| formula | system | method | remark | net N growth per cycle (400 °C) [atoms/nm²] | net Ti growth per cycle (400 °C) [atoms/nm²] |
|---|---|---|---|---|---|
| thermal ALD of TiN on N/Ti-terminated TiN(100) from Ti(N(CH3)2)2Cl2, then H2, then NH3 | doses: 10 Pa for 2 s then 100 Pa for 10 s then 100 Pa for 10 s, with 5 s purges | a mean-field microkinetic model on optB88-vdW//rev-vdW-DF2 (worse than guessing on published processes) | this model missed its lab check; the model lacks some of a nitride's states, so a lack of growth may be false; growth from the precursor alone may be false; the model has no sink for the precursor's carbon, so any that stays limits growth; no growth of TiN; that may be false, as this functional puts deposition too far uphill | 0.060 | 0.060 |